Compound, System, Method, Remark, Result
"Hf0.5Zr0.5O2:Lu (Pca2₁, 12.5% cation-site substitution, 3.12% of O sites vacant for charge balance)", "stress-free, one quasi-random Hf14Zr14Lu4O62 cell", r2SCAN, -, "εr^S (static, mean) 24.7; clamped static relative permittivity along a (long axis) 20.5; clamped static relative permittivity along b 24.6; static dielectric constant parallel to the polarization axis c at constant strain 28.8"
"ZrO2:In (Pca2₁, 6.25% cation-site substitution, 1.56% of O sites vacant for charge balance)", "(001) film at +2% biaxial strain, one quasi-random Zr30In2O63 cell", r²SCAN+rVV10, not checked against measurements, "εr^S (static, mean) 27.0; ε⊥ (static, normal to the film plane, fixed strain) 29.2; average high-frequency dielectric constant ε∞ 4.99; clamped static relative permittivity along a (long axis) 21.8; clamped static relative permittivity along b 29.9; static dielectric constant parallel to the polarization axis c at constant strain 29.2"
polar o-HfO2 co-doped on the cation sublattice with Gd (12.5%) and Nb (12.5%), "stress-free, one quasi-random Hf24Gd4Nb4O64 cell", LDA, -, "εr^S (static, mean) 23.9; clamped static relative permittivity along a (long axis) 21.1; clamped static relative permittivity along b 26.6; static dielectric constant parallel to the polarization axis c at constant strain 24.0"
monoclinic (P21/c) Hf0.5Zr0.5O2 with Ba on 3.12% of the cation sites and compensating vacancies on 1.56% of the O sites, "clamped to the polar phase's (001) plane at +2% biaxial strain, in its own lowest orientation, one quasi-random Zr16Hf15BaO63 cell", LDA, not checked against measurements, "εr^S (static, mean) 18.6; static relative permittivity perpendicular to the film, strain fixed, long and twofold axes in-plane 20.9; average high-frequency dielectric constant ε∞ 5.10; smallest principal static relative permittivity, strain-clamped 15.7; intermediate principal clamped static permittivity ε^S 19.1; highest principal static relative permittivity at constant strain 20.9"
4-formula-unit perovskite SrTiO3 cell containing 1 Zn and 2 Ta in place of Ti atoms, "lowest arrangement found, stress-free, space group P1, pseudocubic axes a ≤ b ≤ c, single domain at 0 K and fixed strain", r²SCAN+rVV10 with PBEsol's Born charges and ε∞, "this method missed its lab check; a very soft mode makes the permittivity uncertain along one axis; functionals disagree over twofold along one direction; functionals disagree on whether it's polar; the cell is polar, so this may be a frozen ferroelectric's response; omits the quantum motion that keeps real SrTiO3 non-polar", mean zero-frequency dielectric permittivity ε(0) 720; static κ along the a axis 1140; static relative permittivity along the b axis 290; static relative permittivity along the c axis 740
"Hf0.5Zr0.5O2:Ga (Pca2₁, 6.25% cation-site substitution, 1.56% of O sites vacant for charge balance)", "(001) film at +1% biaxial strain, one quasi-random Hf15Zr15Ga2O63 cell", r²SCAN+rVV10, not checked against measurements, "εr^S (static, mean) 25.4; ε⊥ (static, normal to the film plane, fixed strain) 28.5; average high-frequency dielectric constant ε∞ 4.82; clamped static relative permittivity along a (long axis) 20.6; clamped static relative permittivity along b 27.1; static dielectric constant parallel to the polarization axis c at constant strain 28.5"
rutile-type TiO2, "(111) film strained 50% of the way to the lattice of SnO2, space group Cc, the ideal rutile cell's axes a ≤ b, single domain at 0 K and fixed strain", LDA, "the same calculation in r2SCAN+rVV10 missed its lab check; the cell is polar, so this may be a frozen ferroelectric's response; undoped rutile TiO2 comes out much too soft", mean zero-frequency dielectric permittivity ε(0) 258; out-of-plane static dielectric constant 318; static κ along the a axis 155; static relative permittivity along the b axis 155; static relative permittivity along the c axis 463
"ZrO2:Cr (Pca2₁, 12.5% cation-site substitution, 3.12% of O sites vacant for charge balance)", "stress-free, one quasi-random Zr28Cr4O62 cell", PBEsol, -, "εr^S (static, mean) 26.0; clamped static relative permittivity along a (long axis) 22.9; clamped static relative permittivity along b 26.7; static dielectric constant parallel to the polarization axis c at constant strain 28.4"
Ga-doped monoclinic ZrO2 (P21/c) with Ga on 6.25% of cation sites and charge-compensating vacancies on 1.56% of O sites, "clamped to the polar phase's (001) plane at -3% biaxial strain, in its own lowest orientation, one quasi-random Zr30Ga2O63 cell", r2SCAN, not checked against measurements, "εr^S (static, mean) 19.1; static permittivity normal to the film at fixed strain, with its long axis along the film's normal and its twofold axis in the film's plane 16.4; average high-frequency dielectric constant ε∞ 4.82; smallest principal static relative permittivity, strain-clamped 15.9; intermediate principal clamped static permittivity ε^S 20.1; highest principal static relative permittivity at constant strain 21.3"
P21/c ZrO2 with 6.25% of the cations replaced by Sc and 6.25% by Nb, "stress-free, one quasi-random Zr28Sc2Nb2O64 cell", PBEsol, -, "εr^S (static, mean) 21.4; smallest principal static relative permittivity, strain-clamped 17.3; intermediate principal clamped static permittivity ε^S 22.5; highest principal static relative permittivity at constant strain 24.5"
"Ce-substituted ZrO2 (monoclinic, P21/c) with a Ce cation fraction of 6.25%", "clamped to the polar phase's (001) plane at -3% biaxial strain, in its own lowest orientation, one quasi-random Zr30Ce2O64 cell", PBEsol, not checked against measurements; the monoclinic phase is strongly distorted, "εr^S (static, mean) 21.2; static permittivity normal to the film at fixed strain, with its long axis along the film's normal and its twofold axis in the film's plane 19.2; average high-frequency dielectric constant ε∞ 5.45; smallest principal static relative permittivity, strain-clamped 18.8; intermediate principal clamped static permittivity ε^S 20.0; highest principal static relative permittivity at constant strain 24.6"
Hf-doped anatase TiO2 (1 Hf replacing Ti per 8 f.u.), "(001) film at -2% biaxial strain, space group P-42m, the ideal anatase cell's axes a ≤ b, single domain at 0 K and fixed strain", PBEsol, the same calculation in r2SCAN+rVV10 missed its lab check; its symmetry isn't settled, mean zero-frequency dielectric permittivity ε(0) 37.7; out-of-plane static dielectric constant 26.3; static κ along the a axis 43.4; static relative permittivity along the b axis 43.4; static relative permittivity along the c axis 26.3
rutile-structured TiO2 with 1 gallium substituted for titanium and 1 interstitially incorporated lithium per 8 formula units, "lowest arrangement found, stress-free, space group P-1, the ideal rutile cell's axes a ≤ b, single domain at 0 K and fixed strain", PBEsol, the same calculation in r2SCAN+rVV10 missed its lab check; a very soft mode makes the permittivity uncertain along one axis; functionals disagree over twofold along one direction; undoped rutile TiO2 comes out much too soft, mean zero-frequency dielectric permittivity ε(0) 352; static κ along the a axis 387; static relative permittivity along the b axis 520; static relative permittivity along the c axis 155
La-doped monoclinic Hf0.5Zr0.5O2 (P21/c) with La on 6.25% of cation sites and charge-compensating vacancies on 1.56% of O sites, "clamped to the polar phase's (001) plane at +2% biaxial strain, in its own lowest orientation, one quasi-random Hf15Zr15La2O63 cell", r2SCAN, not checked against measurements, "εr^S (static, mean) 20.0; static relative permittivity perpendicular to the film, strain fixed, long and twofold axes in-plane 22.9; average high-frequency dielectric constant ε∞ 4.66; smallest principal static relative permittivity, strain-clamped 17.0; intermediate principal clamped static permittivity ε^S 20.2; highest principal static relative permittivity at constant strain 22.9"
monoclinic (P21/c) Hf0.5Zr0.5O2 with La on 18.8% of the cation sites and compensating vacancies on 4.69% of the O sites, "stress-free, one quasi-random Hf13Zr13La6O61 cell", r²SCAN+rVV10, -, "εr^S (static, mean) 20.6; smallest principal static relative permittivity, strain-clamped 17.7; intermediate principal clamped static permittivity ε^S 20.6; highest principal static relative permittivity at constant strain 23.6"
"tetragonal (P42/nmc) Hf0.5Zr0.5O2 co-doped with Gd on 6.25% and Ga on 6.25% of the cation sites, with compensating vacancies on 3.12% of the O sites", "stress-free, one quasi-random Hf14Zr14Gd2Ga2O62 cell", LDA, the same calculation in r2SCAN+rVV10 missed its lab check, "εr^S (static, mean) 30.2; smallest principal static relative permittivity, strain-clamped 26.5; intermediate principal clamped static permittivity ε^S 28.2; highest principal static relative permittivity at constant strain 36.0"
rutile TiO2 with 1 Ga for Ti and 1 Sb for Ti in 8 formula units, "lowest arrangement found, stress-free, space group Imm2, the ideal rutile cell's axes a ≤ b, single domain at 0 K and fixed strain", r²SCAN+rVV10 with PBEsol's Born charges and ε∞, "this method missed its lab check; the cell is polar, so this may be a frozen ferroelectric's response; undoped rutile TiO2 comes out much too soft", mean zero-frequency dielectric permittivity ε(0) 143; static κ along the a axis 151; static relative permittivity along the b axis 151; static relative permittivity along the c axis 125
Ga-doped monoclinic Hf0.5Zr0.5O2 (P21/c) with Ga on 12.5% of cation sites and charge-compensating vacancies on 3.12% of O sites, "clamped to the polar phase's (111) plane at 0% biaxial strain, in its own lowest orientation, one quasi-random Hf14Zr14Ga4O62 cell", PBEsol, not checked against measurements; the monoclinic phase is strongly distorted, "εr^S (static, mean) 24.2; εzz(0) at fixed strain, z along the film normal, long axis ≈55° and twofold axis ≈55° from z, z within its acute angle 21.8; average high-frequency dielectric constant ε∞ 5.00; smallest principal static relative permittivity, strain-clamped 17.6; intermediate principal clamped static permittivity ε^S 22.9; highest principal static relative permittivity at constant strain 32.2"
"Sn-substituted ZrO2 (monoclinic, P21/c) with a Sn cation fraction of 6.25%", "stress-free, one quasi-random Zr30Sn2O64 cell", LDA, -, "εr^S (static, mean) 19.2; smallest principal static relative permittivity, strain-clamped 15.8; intermediate principal clamped static permittivity ε^S 20.0; highest principal static relative permittivity at constant strain 21.9"
"Ti-substituted Pca2₁ ZrO2, 6.25% of cation sites", "(111) film at -3% biaxial strain, one quasi-random Zr30Ti2O64 cell", r2SCAN, not checked against measurements, "εr^S (static, mean) 26.0; ε⊥ (static, normal to the film plane, fixed strain) 28.3; average high-frequency dielectric constant ε∞ 5.17; clamped static relative permittivity along a (long axis) 21.8; clamped static relative permittivity along b 26.8; static dielectric constant parallel to the polarization axis c at constant strain 29.2"
anatase TiO2 with 4 Al for Ti and 2 O vacancies in 12 formula units, "lowest arrangement found, stress-free, space group C2/c, the ideal anatase cell's axes a ≤ b, single domain at 0 K and fixed strain", PBEsol, the same calculation in r2SCAN+rVV10 missed its lab check, mean zero-frequency dielectric permittivity ε(0) 17.5; static κ along the a axis 16.4; static relative permittivity along the b axis 19.8; static relative permittivity along the c axis 16.5
"Ti-substituted Pca2₁ Hf0.5Zr0.5O2, 6.25% of cation sites", "(111) film at +1% biaxial strain, one quasi-random Hf15Zr15Ti2O64 cell", PBEsol, not checked against measurements, "εr^S (static, mean) 28.2; ε⊥ (static, normal to the film plane, fixed strain) 26.7; average high-frequency dielectric constant ε∞ 5.45; clamped static relative permittivity along a (long axis) 23.9; clamped static relative permittivity along b 31.1; static dielectric constant parallel to the polarization axis c at constant strain 29.6"
"polar orthorhombic (Pca21) HfO2 with Zr on 50% of the cation sites, with the dopants filling adjacent cation planes in turn, normal to the polar phase's b axis", "stress-free, Hf16Zr16O64 cell", LDA, -, "εr^S (static, mean) 22.8; clamped static relative permittivity along a (long axis) 20.1; clamped static relative permittivity along b 25.1; static dielectric constant parallel to the polarization axis c at constant strain 23.2"
SrZrO3 perovskite, "(111) film at 0% biaxial strain, space group Pnma, pseudocubic axes a ≤ b ≤ c, single domain at 0 K and fixed strain", PBEsol, not checked against measurements, mean zero-frequency dielectric permittivity ε(0) 37.6; out-of-plane static dielectric constant 38.9; static κ along the a axis 39.7; static relative permittivity along the b axis 36.5; static relative permittivity along the c axis 36.5
N-doped Pca2₁ Hf0.5Zr0.5O2 with N substituting on 9.38% of the anion sublattice and compensating O vacancies on 4.69% of O sites, "stress-free, one quasi-random Hf16Zr16O55N6 cell", r²SCAN+rVV10, a more distorted form of the stress-free polar phase is lower, "εr^S (static, mean) 24.7; clamped static relative permittivity along a (long axis) 21.9; clamped static relative permittivity along b 25.2; static dielectric constant parallel to the polarization axis c at constant strain 27.0"
monoclinic (P21/c) Hf0.5Zr0.5O2 with Cr on 12.5% of the cation sites and compensating vacancies on 3.12% of the O sites, "stress-free, one quasi-random Hf14Zr14Cr4O62 cell", r²SCAN+rVV10, -, "εr^S (static, mean) 17.7; smallest principal static relative permittivity, strain-clamped 15.0; intermediate principal clamped static permittivity ε^S 18.3; highest principal static relative permittivity at constant strain 19.9"
"Ce-substituted Pca2₁ Hf0.25Zr0.75O2, 3.12% of cation sites", "stress-free, one quasi-random Zr24Hf7CeO64 cell", HSE06, -, "εr^S (static, mean) 24.4; clamped static relative permittivity along a (long axis) 20.8; clamped static relative permittivity along b 26.3; static dielectric constant parallel to the polarization axis c at constant strain 26.2"
monoclinic Hf0.75Zr0.25O2 (P21/c) with uncompensated O vacancies on 1.56% of O sites, "stress-free, one quasi-random Hf24Zr8O63 cell", r²SCAN+rVV10, not checked against measurements, "εr^S (static, mean) 17.9; average high-frequency dielectric constant ε∞ 4.82; smallest principal static relative permittivity, strain-clamped 14.5; intermediate principal clamped static permittivity ε^S 18.6; highest principal static relative permittivity at constant strain 20.5"
Sr-doped monoclinic Hf0.5Zr0.5O2 (P21/c) with Sr on 6.25% of cation sites and charge-compensating vacancies on 3.12% of O sites, "clamped to the polar phase's (111) plane at +2% biaxial strain, in its own lowest orientation, one quasi-random Hf15Zr15Sr2O62 cell", PBEsol, not checked against measurements, "εr^S (static, mean) 20.5; clamped static out-of-plane κ for a long axis about 55° and a 2-fold axis about 55° to the film normal, the normal lying in the obtuse angle 21.4; average high-frequency dielectric constant ε∞ 5.15; smallest principal static relative permittivity, strain-clamped 17.3; intermediate principal clamped static permittivity ε^S 21.8; highest principal static relative permittivity at constant strain 22.4"
La-doped tetragonal (P42/nmc) ZrO2 with La on 6.25% of cation sites and compensating vacancies on 1.56% of O sites, "clamped to the polar phase's (001) plane at -2% biaxial strain, in its own lowest orientation, one quasi-random Zr30La2O63 cell", r²SCAN+rVV10, this method missed its lab check; functionals disagree widely, "εr^S (static, mean) 68.9; out-of-plane static dielectric constant at fixed strain, with the fourfold axis along the film normal 20.5; smallest principal static relative permittivity, strain-clamped 20.4; intermediate principal clamped static permittivity ε^S 51.1; highest principal static relative permittivity at constant strain 135.2"
"Hf0.5Zr0.5O2:Gd (Pca2₁, 12.5% cation-site substitution, 3.12% of O sites vacant for charge balance)", "stress-free, one quasi-random Hf14Zr14Gd4O62 cell", r2SCAN, -, "εr^S (static, mean) 24.8; clamped static relative permittivity along a (long axis) 21.1; clamped static relative permittivity along b 25.1; static dielectric constant parallel to the polarization axis c at constant strain 28.3"
polar orthorhombic (Pca21) Hf0.5Zr0.5O2, "(001) film at +2% biaxial strain, one quasi-random Hf16Zr16O64 cell", PBEsol, not checked against measurements, "εr^S (static, mean) 26.8; ε⊥ (static, normal to the film plane, fixed strain) 26.7; average high-frequency dielectric constant ε∞ 5.33; clamped static relative permittivity along a (long axis) 22.7; clamped static relative permittivity along b 31.1; static dielectric constant parallel to the polarization axis c at constant strain 26.7"